SiH3 on the Si-terminated (111) surface of NiSi2 precovered with 13.0 Ni/nm², 1.15 nm² cell / rev-vdW-DF2 / shortest bond from adsorbate Si to surface Ni: 2.29 Å / shortest bond from adsorbate Si to surface Si: 2.90 Å / shortest bond from adsorbate H to surface Ni: 1.65 Å / longest Si-H bond length within the adsorbate: 1.64 Å
SiH3SiH2SiH2 adsorbed on Ni-terminated δ-Ni2Si(100) (axes b < a < c) precovered with 5.7 CO per nm², 1.05 nm² cell / rev-vdW-DF2 (remark: the layer rearranges into a higher form than its reference, and a lower one may exist) / shortest bond from adsorbate Si to surface Ni: 2.26 Å / longest Si-H bond length within the adsorbate: 1.50 Å / longest Si-Si bond length within the adsorbate: 2.63 Å